When hexagonal GdCsO2 (P6_3/mmc) is calculated with PBEsol, the mass density is 7.211 g/cm3, the average distance from each atom to its closest neighbor is 2.522 Å, the lattice parameter a is 3.560 Å, the c-axis lattice parameter is 13.52 Å and the average O-site bond length (3 nearest neighbors) is 2.347 Å.